DFT results

r2SCAN+rVV10 predicts that a surface W atom (bonded to H and 10 W, and to C of the adsorbate; level with the adsorbate-free surface's top heavy atom) beside intact adsorbed Hf(NEtMe)4 on bare W(110) surface (adsorbate coverage of 0.67 per nm²) has a tungsten–hydrogen bond length of 2.11 Å, a min. W-W bond distance of 2.68 Å, a length of the longest tungsten–tungsten bond of 3.20 Å and a W–C(ads) bond length of 2.73 Å.